DFT results

FeNb4P (space group I422) by DFT (r2SCAN) → modulus of elasticity in shear 110 GPa, Young's modulus E 278 GPa
KNaO3Ti (space group C2/c) by DFT (r2SCAN) → modulus of elasticity in shear 30 GPa, Young's modulus E 79 GPa
Sm2ZnSb4 (space group P-4m2) by r2SCAN+rVV10 → modulus of elasticity in shear 34 GPa, Young's modulus E 88 GPa
HgZn7P8Se8S16 (space group C2) by r2SCAN+D4 → modulus of elasticity in shear 16 GPa, Young's modulus E 40 GPa
Ir7WN16 (space group P1) by DFT (r2SCAN) → modulus of elasticity in shear 187 GPa, Young's modulus E 477 GPa
Ir2O12Y5 (space group C2/m) by DFT (r2SCAN) → modulus of elasticity in shear 70 GPa, Young's modulus E 185 GPa
GdNi2Sn (space group P63/mmc) by DFT (r2SCAN) → modulus of elasticity in shear 50 GPa, Young's modulus E 129 GPa
AgAs2In3Se2 (space group P-4m2) by DFT (r2SCAN) → modulus of elasticity in shear 20 GPa, Young's modulus E 52 GPa